Calculated properties

## AuCoO2 (P63/mmc, No. 194)
r²SCAN results
shear modulus: 75 GPa
Young's modulus: 201 GPa